First-principles data

When gaseous Zr(SiMe3)Cl3 (name: trichloro(trimethylsilyl)zirconium) is calculated with ωB97X-D3(BJ), the ZPE correction is 3.143 eV. When gaseous [(InCl3)2]⁻ (doublet, anion of: indium trichloride dimer) is calculated with ωB97X-D3(BJ), the ZPE correction is 0.184 eV, the min. harmonic vib. freq. is 12 cm-1 and the max. harmonic vib. freq. is 368 cm-1.